Calculated properties

gaseous WOCl4(py), name: tetrachlorooxo(pyridine)tungsten
functional: binary-encounter-Bethe (BEB) theory on G0W0 levels//ωB97X-D3(BJ)
remark: not checked against measurements
electron-impact ionization rate coefficient (Maxwellian electrons, kT = 2 eV): 6.7e-16 m³/s
electron-impact ionization rate coefficient (Maxwellian electrons, kT = 3 eV): 6.1e-15 m³/s
electron-impact ionization rate coefficient (Maxwellian electrons, kT = 5 eV): 4.3e-14 m³/s
electron-impact ionization rate coefficient (Maxwellian electrons, kT = 10 eV): 2.3e-13 m³/s